Calculated properties

Formula & Symmetry & System & Theory & E$_{vac}$ − E$_F$ [eV] \\
\hline
As$_2$HfS$_2$Zr(100) surface & Imm2 & slab thickness = 7.1 Å & r²SCAN+SOC & 4.22 \\